With r2SCAN meta-GGA, we obtain for an O atom (neighbours Zn at 1.86 Å (which has 4 O), Zn at 1.91 Å (4 O), Zn at 1.98 Å (4 O); 3.08 Å from the defect) at an O vacancy holding one H (charge +1; as H on metal; the missing O was bonded to 1 In and 3 Zn; nearest metals Zn at 1.9 Å, In at 2.1 Å, Zn at 2.3 Å, Zn at 2.8 Å and Zn at 3.2 Å) in a-In-Zn-O (cation ratio In:Zn = 1:3) (remark: not checked against measurements; a learned potential made the glass; without the cell's charged background, about 0.2 eV higher per unit of positive charge; with the core hole its sign may differ) an initial-state O 1s core-level shift (CLS) from the mean O binding energy in the defect-free film of -0.40 eV and a change in the atom's initial-state O 1s binding energy on introducing the defect of -0.51 eV. With RPBE//r2SCAN+rVV10, we obtain for the etch reaction Co(s) + CO(g) → Co(CO)(g) of bulk-phase Co [P63/mmc] (remark: only r2SCAN+rVV10 has a lab check's verdict) an overall reaction energy per atom removed of 2.51 eV. Calculations on the reaction RuO4 → RuO3* + O* at a full inhibitor layer of butanal (bound by butanal → C4H7O* + ½ H2; 3.8 per nm²) on bare Ru(0001) (1.57 nm² cell) with rev-vdW-DF2//r2SCAN+rVV10 (remark: not checked against measurements; the inhibitors move aside, over an unknown barrier; the top may be a constrained point on the way into the layer) yield a transition-state energy referenced to the reactants at infinite separation of -0.26 eV and a transition-state destabilization by the inhibitor (positive if raised), inhibited minus uninhibited surface at their respective best sites of 4.28 eV. With harmonic transition-state theory on optB88-vdW//rev-vdW-DF2, we obtain for the reaction Co(tmeda)Cl2* + SiCl3* → Co(tmeda)Cl* + SiCl4* on Co/Si-terminated CoSi(100) (tmeda: tetramethylethylenediamine) (remark: the same calculation in rev-vdW-DF2 missed its lab check on barriers; the saddle has no imaginary mode on a rigid slab; the barrier may be far too high, as the path may not begin at the reactant's lowest pose) a log10 of the forward rate constant in s⁻¹ at 200 °C, per site at unit coverages of -6.7, a log10 of the forward rate constant in s⁻¹ at 300 °C, per site at unit coverages of -3.1, a log10 of the forward rate constant in s⁻¹ at 400 °C, per site at unit coverages of -0.6 and a lg(k_rev/s⁻¹) at 300 °C, site-normalised, unit coverages of 9.2.